First-principles data

Within r2SCAN+rVV10, the band of the Mo-H stretch of MoH bonded to two N and O (one mode per cell) at the reacting site after the step O-Mo(NMe2)3* → O-MoH(NMe2)2* + MeN=CH2 (earlier: Mo(NMe2)4 binds at O-H and loses NMe2 as HNMe2) on α-cristobalite SiO2(101) with 4.9 single silanols per nm² (1.6 nm² cell) (remark: not checked against measurements; the product may have lower forms) is found to have an IR intensity per cell with the field normal to the surface of 33 km/mol.
Within rev-vdW-DF2, the band of the rock of CH3 bonded to Al (the lower in wavenumber of 2 such; 2 modes per cell) at the reacting site after the step Si-H* + AlMe3 → Si-AlMe2* + CH4 on Si(100)-(2×1) with the dangling bond of each dimer atom saturated by H (1.2 nm² per periodic cell) (remark: not checked against measurements; the product may have lower forms) is found to have an IR intensity per cell with the field normal to the surface of 0.2 km/mol.
Within rev-vdW-DF2, the band of the bend of OH bonded to Hf and In (the lower in wavenumber of 2 such; one mode per cell) at the reacting site after the step O-HfCl3* + H2O → O-HfCl2(OH)* + HCl (earlier: HfCl4 binds at O-H and loses Cl as HCl) on a-InGaZnO4 terminated by OH at an areal density of 6.9 nm⁻² (1.2 nm² per periodic cell) (remark: not checked against measurements; one small patch, and a learned potential made the glass; other bonds also changed, which the equation doesn't show; the product may have lower forms; less sure, as it couples to atoms that were held) is found to have an IR intensity per cell with the field normal to the surface of 3.5 km/mol.
Within r2SCAN+rVV10, the band of the O-H stretch of hydrogen-bonded OH bonded to three Hf (one mode per cell) at the reacting site after the step O-H* + O-MoO2Cl* → (O)2MoO2* + HCl (earlier: MoO2Cl2 binds at O-H and loses Cl as HCl) on (-111) facet of monoclinic HfO2 hydroxylated to 2.3 terminal and 2.3 bridging OH sites per nm² (1.3 nm² per periodic cell) (remark: not checked against measurements; other bonds also changed, which the equation doesn't show; the product may have lower forms) is found to have an IR intensity per cell with the field normal to the surface of 45 km/mol.